Computed values

1. fluorite calcium fluoride, P_Ca center: r²SCAN (remark: this charge state isn't settled) P–F nearest-neighbour bond length for charge +3 1.59 Å, P off-site displacement, q = +3 0.59 Å, P–F nearest-neighbour bond length for charge +1 1.79 Å, P off-site displacement, q = +1 0.48 Å, P–F nearest-neighbour bond length for charge 0 1.72 Å, P off-site displacement, q = 0 0.33 Å
2. rutile MgF2 (P42/mnm), P on Mg's site: r²SCAN P–F nearest-neighbour bond length for charge +3 1.61 Å, P off-site displacement, q = +3 0.00 Å, P–F nearest-neighbour bond length for charge +1 1.70 Å, P off-site displacement, q = +1 0.04 Å, P–F nearest-neighbour bond length for charge 0 2.00 Å, P off-site displacement, q = 0 0.01 Å